DFT results

r²SCAN run on Cd3Ga2As2Se2S in Imm2 finished: modulus of rigidity = 25 GPa, Young's modulus E = 66 GPa